When wurtzite carborundum (biaxially strained by -1.2% in the (10-10) plane) is calculated with AM05, the min. optical phonon freq. at Γ (imag. as negative) is 249.6 1/cm.